When CrSiTe₃ (R3̄, No. 148) is calculated with r2SCAN+rVV10, the mean Bader basin volume (Cr) is 12.7 Å³, the mean Bader basin volume (Si) is 16.3 Å³ and the mean Bader basin volume (Te) is 36.8 Å³.